Computed values

With rev-vdW-DF2, we obtain for CH2 adsorbed on the (111) face of rhodium with an existing adlayer of 1.9 acac/nm² (1.57 nm² cell, acac: acetylacetonate) a shortest bond from adsorbate C to surface Rh of 2.01 Å, a shortest bond from adsorbate H to surface Rh of 1.89 Å and a longest C-H bond length within the adsorbate of 1.17 Å.